DFT results

| Compound | Space group | Theory | Remark | ΔE_f [eV per atom] |
|---|---|---|---|---|
| trigonal InGa3Te4 | P3m1 | LDA | - | -0.29 |
| orthorhombic SnGeSe4 | Cmmm | rSCAN | doubtful: it includes the strain energy of another functional's geometry | -0.06 |
| monoclinic ScTaO4 | C2/c | MACE-MPA-0 (machine-learned potential) | - | -3.30 |
| BaAu2Se2 | I4/mmm | PBE | - | -0.67 |